First-principles data

Crystal	Space group	Case	Theory	Remark	Result
bixbyite In2O3	Ia-3	Zn on In's site next to a vacancy of In, on the In site with 6 O neighbours at a mean 2.18 Å and the In site with 6 O neighbours at a mean 2.19 Å, net spin 2 μB at charge 0 and 1 μB at charge -1	DD-r2SCAN	such values missed their lab check	relaxation energy (charge 0, from the geometry of charge -1) 1.49 eV; Huang Rhys factor (charge 0, from the geometry of charge -1) 54; effective phonon energy (charge 0, along the 0/-1 configuration coordinate) 25 meV; effective phonon energy (charge -1, along the 0/-1 configuration coordinate) 30 meV
α-cristobalite SiO2(101) with 4.9 single silanols per nm²	-	reaction O-Ga(NMe2)2* + NH3 → O-Ga(NH2)(NMe2)* + HNMe2 (co-reactant's ligand exchange; following O-H* + Ga(NMe2)3 → O-Ga(NMe2)2* + HNMe2; the grafted Ga is bonded to one O and one OH of the surface), 1.63 nm² cell	HSE06-D3(BJ)//r2SCAN+rVV10 with a CCSD(T) cluster correction	r2SCAN+rVV10 missed its lab check on barriers; a barrierless path may exist; a higher saddle may lie on the way; the path ends above the lowest product, and the step's own rise may be far lower; the saddle covers only a later part of the step	overall barrier (largest rise from any state to a later one, desorption included) 1.46 eV
polar orthorhombic (Pca21) ZrO2 with Sr on 3.12% of the cation sites and Nb on 6.25% of the cation sites	-	stress-free, one quasi-random Zr29Nb2SrO64 cell	DFT-r2SCAN	not checked against measurements	lattice constant a 5.296 Å; lattice constant b 5.078 Å; lattice constant c 5.107 Å
rutile (TiO2)	-	Rh_Ti center, net spin moment: 3 μB for charge +2, 2 μB for charge +1	HISS + one-dimensional multiphonon theory with HSE06 coupling	the carrier changes its orbital on the way; depends on the cell's size; the host also self-traps holes; from an extrapolated curve; other routes probably dominate; such values missed their lab check badly, and real capture can be far faster	direct multiphonon capture cross-section at 300 K (hole capture at charge +1) 5.5e-18 cm²
CHCHCHCHCHC(ads) → CCHCHCHCHC(ads) + H(ads) on RuAl(110) with mixed Al/Ru termination	-	-	harmonic transition-state theory on RPBE//rev-vdW-DF2	-	log10 of the forward rate constant in s⁻¹ (200 °C) 10.1; log10 of the forward rate constant in s⁻¹ (300 °C) 10.7; log10 of the forward rate constant in s⁻¹ (400 °C) 11.2; log10 of the backward rate constant in s⁻¹ (300 °C, per site at unit coverages) 7.0
molybdenite (MoS2)	P63/mmc	Ti_Mo–O_S center, 2H polytype, at the measured lattice, charge 0, Cs symmetry, local vibrational mode: the 4th highest of 4, mostly of atoms other than the defect's O, in a phonon gap	DFT-r2SCAN	its lab check passed, but had no case like this	harmonic wavenumber 271 cm-1
In2O3 (Ia-3) with Se on 6.25% of the In sites (1.9×10²¹ cm⁻³)	-	periodic array of neutral dopants, site beside 6 O, at the undoped r2SCAN lattice, site symmetry 1, no spin-orbit coupling	LAK on r2SCAN geometries	not checked against measurements; another form is close in energy, and other methods may prefer it	shift of the valence band edge on doping (aligned at the host's cores) -0.045 eV; spectral weight kept by the valence band edge 73 %; share of the valence band edge on Se 0.3 %; shift of the conduction band edge on doping (aligned at the host's cores) 0.330 eV; spectral weight kept by the conduction band edge 69 %; share of the conduction band edge on Se 6.0 %
amorphous InGaZnO4 cooled from the melt at 270 K/ps	-	O atom (bonded to 2 In and 2 Zn; 3.48 Å from the defect) at interstitial H (charge +1; as a hydroxyl; nearest metals Zn at 2.6 Å, In at 2.6 Å, In at 2.7 Å, Zn at 2.9 Å and Ga at 3.2 Å)	DFT-r2SCAN	not checked against measurements; a learned potential made the glass; includes a lasting rearrangement of the glass; without the cell's charged background, about 0.2 eV higher per unit of positive charge; with the core hole its sign may differ	initial-state O 1s binding-energy shift (relative to its element's mean in the defect-free film) 0.28 eV; initial-state O 1s binding-energy shift (relative to the same atom without the defect) 0.20 eV
Ni	Fm-3m	V_Ni–Ta_Ni center, most stable configuration on the diffusion path	RPBE	-	local moment on the solute -0.2 μB; change in the total moment from the defect -5.0 μB
clean p(2×2)-reconstructed Si0.5Ge0.5(100) surface with asymmetric dimers	-	intact adsorbed O2, surface coverage 0.82 nm⁻²	r2SCAN on r2SCAN+rVV10 geometries	one random arrangement of the alloy; at best metastable, as a reacted form is lower	shift of the vacuum level by the adsorbate (relative to the adsorbate-free surface) 0.44 eV
the aqueous cleavage of the Ti-O bond of TiF3-OTi(OH)3 (a cluster model of TiO2) by HF	-	3 further explicit waters, etchant at 1 mol/L, a path on which the metal first binds the new group	r2SCAN-D4/SMD//B3LYP-D4	this method missed its lab check; includes the metal's uptake of water; the metal may hold too few waters; forms with a further bridge, which can be much lower, were left out	Gibbs energy of the reactant complex relative to the separated reactants (25 °C) -40.3 kJ/mol; Gibbs energy of the first transition state relative to the separated reactants (Ti-F forms and H transfer, 25 °C) -12.0 kJ/mol; Gibbs energy of the first intermediate relative to the separated reactants (with the bond whole and a new group other than water on the metal, 25 °C) -75.7 kJ/mol; Gibbs energy of the second transition state relative to the separated reactants (H transfer, 25 °C) -40.5 kJ/mol; Gibbs energy of the second intermediate relative to the separated reactants (with the bond whole and a new group other than water on the metal, 25 °C) -46.0 kJ/mol; Gibbs energy of the third transition state relative to the separated reactants (Ti-O breaks, 25 °C) -23.0 kJ/mol
gas-phase ion-pair formation e⁻ + VH(vinyl)3 → VH(vinyl)2⁺ (rearranged) + C2H3⁻ + e⁻	-	-	r2SCAN-D4//ωB97X-D3(BJ)	not checked against measurements	thermochemical threshold energy at 0 K 7.68 eV